Simulation summary

crystal	symmetry	case	theory	theoretical band gap [eV]
TiCoAl2	Pmmm	in the unit cell of TiCoCu2	DFT (PBE)	0.00